First-principles data

crystal	space group	system	theory	remark	result
orthorhombic Pt5Fe	Cmmm	-	GGA-PBEsol	-	resistivity at 300 K (a) 11 μΩ cm; resistivity at 300 K (b) 17 μΩ cm; resistivity at 300 K (c) 14 μΩ cm
triclinic VHgO3	P-1	-	r2SCAN+rVV10	-	highest phonon frequency 1032 cm-1; highest longitudinal phonon frequency at gamma 1017 cm-1; mean phonon frequency 350 cm-1; Debye temperature of the mean phonon frequency 672 K; widest phonon gap 99 cm-1; zero point energy 65.1 meV/atom
trigonal Ta4Sr5O15	P-3m1	holes in the valence band	HSE06+SOC	-	Seebeck coefficient at 900 K (doping 1e+18 per cm³) 729 μV/K; Seebeck coefficient at 900 K (doping 1e+19 per cm³) 531 μV/K; Seebeck coefficient at 900 K (doping 1e+20 per cm³) 335 μV/K; Seebeck coefficient at 900 K (doping 1e+21 per cm³) 166 μV/K
olivine-type LuNaSiO4	-	evaluated at temperature T = 300 K	r²SCAN	-	cubic forces at classical thermal displacements percent of harmonic 14; four phonon percent of heat carrying phonons scattering 4; tunnelling percent of conductivity 4
hexagonal CuYbSb	P63/mmc	holes in the valence band	r2SCAN+SOC	The undoped crystal's own electrons and holes change the coefficient by 10 μV/K or more up to 10²¹ per cm³ at 300 K, up to 10²¹ at 600 K and up to 10²¹ at 900 K, and the second set's often at heavier doping and lower temperature too. Those values, of which some even have their sign reversed, hang on the overlap, and on giving electrons and holes the same relaxation time. r2SCAN can close a real gap	Seebeck coefficient at 900 K (doping 1e+18 per cm³) -80 μV/K; Seebeck coefficient at 900 K (doping 1e+19 per cm³) -80 μV/K; Seebeck coefficient at 900 K (doping 1e+20 per cm³) -80 μV/K; Seebeck coefficient at 900 K (doping 1e+21 per cm³) -84 μV/K
monoclinic SnInTe3	C2/m	-	r2SCAN+rVV10	without LO-TO splitting	highest zone-center phonon 165 cm⁻¹
triclinic TaSbF10	P-1	mobile electrons	r2SCAN+SOC	-	Seebeck coefficient at 900 K (doping 1e+18 per cm³) -677 μV/K; Seebeck coefficient at 900 K (doping 1e+19 per cm³) -479 μV/K; Seebeck coefficient at 900 K (doping 1e+20 per cm³) -283 μV/K; Seebeck coefficient at 900 K (doping 1e+21 per cm³) -104 μV/K
monoclinic HfGe2F8	C2/m	-	r2SCAN+rVV10 and r2SCAN	-	strongest infrared line 54 cm-1; strongest infrared line's intensity 1097 km/mol; total infrared intensity 4571 km/mol; highest polar longitudinal frequency 620 cm-1
Ga3O3(PO4)	R3m	at 300 K	r²SCAN	-	frequency below which heat is carried in 100 nm grains (50%) 87 cm-1; frequency below which heat is carried in 100 nm grains (90%) 230 cm-1
cubic HfMgF6	Fm-3m	holes in the valence band	r2SCAN+SOC	-	Seebeck coefficient at 900 K (doping 1e+18 per cm³) 900 μV/K; Seebeck coefficient at 900 K (doping 1e+19 per cm³) 702 μV/K; Seebeck coefficient at 900 K (doping 1e+20 per cm³) 504 μV/K; Seebeck coefficient at 900 K (doping 1e+21 per cm³) 305 μV/K
orthorhombic Fe2Cs3S4	Pnma	evaluated at temperature T = 300 K	r2SCAN+rVV10	-	median free path (heat carriers) 3.5 nm; median speed (heat carriers) 1.4 km/s; median lifetime (heat carriers) 4.0 ps
monoclinic Hf3N4	C2/m	-	HSE06+SOC	-	undoped carriers of each sign (900 K) 1.4e+15 per cm³
famatinite (Cu3SbS4)	-	-	HSE06+SOC	-	undoped Seebeck coefficient (a, 300 K) -292 μV/K; undoped Seebeck coefficient (a, 600 K) -104 μV/K; undoped Seebeck coefficient (a, 900 K) -46 μV/K; undoped Seebeck coefficient (c, 300 K) -138 μV/K; undoped Seebeck coefficient (c, 600 K) 60 μV/K; undoped Seebeck coefficient (c, 900 K) 134 μV/K
orthorhombic Sr3LiAs2H	Pnma	evaluated at temperature T = 600 K	r²SCAN	-	cubic forces at classical thermal displacements percent of harmonic 25; four phonon percent of heat carrying phonons scattering 16; tunnelling percent of conductivity 19
SrYAgTe2Se	Cmcm	electrons	HSE06+SOC	-	Seebeck coefficient at 600 K (doping 1e+18 per cm³) -519 μV/K; Seebeck coefficient at 600 K (doping 1e+19 per cm³) -323 μV/K; Seebeck coefficient at 600 K (doping 1e+20 per cm³) -148 μV/K; Seebeck coefficient at 600 K (doping 1e+21 per cm³) -49 μV/K
Ca3GeN3	R-3	-	HSE06+SOC	-	undoped conductivity over relaxation time (900 K) 0.0039 ×10¹⁸ per Ω m s